DFT results

rev-vdW-DF2 gives Mo(OH)Cl₄_ads on molybdenum (321) (remark: some starts fell apart, so it may be short-lived) a shortest Mo(adsorbate)–Mo(surface) bond length of 2.63 Å, a shortest Cl–Mo bond length between adsorbate and surface of 2.42 Å, a shortest O–Mo bond length between adsorbate and surface of 2.19 Å, a d_max(Mo-Cl) within the adsorbate of 2.57 Å, a d(Mo–O) in the adsorbate of 2.15 Å and a d(O–H) in the adsorbate of 0.99 Å. rev-vdW-DF2 predicts that adsorption structure of MoF₆ on bare, non-hydroxylated β-Mo₂N(001) (associative (non-dissociative) adsorption at 0.69 nm⁻²) (remark: partly dissociated, with a bond stretched by over 18%; the surface is metastable, as it has a lower form) has a shortest bond length between adsorbate Mo and surface Mo of 2.65 Å.